- rhombohedral Bi2Se3 (R-3m), sheet, 1 layer: r2SCAN+D3(BJ) ionisation energy 6.21 eV